[r²SCAN] tetragonal ZnBeSe₂ (space group I-42d): electronic permittivity by r2SCAN = 5.99
[r2SCAN+rVV10] tetragonal Hg₂BiI (space group I-42d): density = 7.65 g/cm³, energy above competing phases = 177 meV/atom, cohesive energy = 1.37 eV/atom, states at Fermi level = 0.02 per eV per atom
[r²SCAN] Ba4HfTi3O12 (space group R3m): static dielectric constant = 35.2
[r²SCAN] Ag3Sn2Ge3As6 (space group I-43m): bulk modulus = 60 GPa
[r²SCAN] NaCa3Gd4Ti3Ta4NbO28 (space group P2/m), (101) surface: surface energy = 1.27 J/m2
[r²SCAN] orthorhombic MoSi₂ (111) (space group Cccm): work function = 4.57 eV [measured: MoSi2 (I4/mmm): work function 4.73 eV]
[HSE] triclinic Rb₆PtGe₂O₂S₆ (space group P-1): calculated band gap = 3.41 eV
[HSE] CuScOSe (space group P4/nmm): calculated least direct gap = 2.41 eV